Simulation summary

Calculations on NH<sub>3</sub> on am-SiO<sub>2</sub> with a surface OH concentration of 4.1×10¹⁴ cm⁻² (coverage 0.69 per nm², intact) with r2SCAN+rVV10 (remark: one small patch, and a learned potential made the glass; the surface is metastable, as it has a lower form) yield a net Bader charge on the adsorbate of 0.09 e and a vacuum level shift on adsorption of -0.04 eV.
Calculations on a Zn atom (bonded to 4 O at 1.92 to 2.09 Å) in low-density amorphous InGaZnO<sub>4</sub> (5.24 g/cm³) (defect-free, quenched sample 3) with DFT-r2SCAN (remark: such values missed their lab check; a learned potential made the glass) yield a quadrupole coupling C_Q of ⁶⁷Zn of -20.9 MHz and a field-gradient asymmetry η of 0.86.
With r2SCAN on HSE06 geometries, we obtain for an interstitial carbon atom in baddeleyite-type HfO<sub>2</sub> (charge +3, spin 1/2, about C1 symmetry, nucleus: O with 1 C at 1.39 Å and 3 Hf at 2.24 to 2.30 Å, 1.39 Å from the atom with the most spin) (remark: this charge is never the stable one; in a test radical the isotropic part was over 25% off the all-electron value) an isotropic ¹⁷O hyperfine coupling a of -29.4 MHz and an axial ¹⁷O hyperfine coupling b (A∥ = a + 2b) of -13.4 MHz.
Calculations on CH<sub>3</sub>C(O)<sub>2</sub>CHC(C)O* → CH<sub>3</sub>C(CH)(O)O* + CCO* on Ru(10-11) with optB88-vdW//rev-vdW-DF2 (remark: the same calculation in rev-vdW-DF2 missed its lab check) yield an activation barrier from the adsorbed reactant of 1.13 eV.